First-principles data

HgMgSe$_2$ [No. 31] was studied in r²SCANh, where its ion-clamped dielectric constant equals 6.30, its minimum optical phonon frequency at q = 0 equals 22 1/cm and its highest zone-centre vibrational frequency including the LO shift equals 314 1/cm.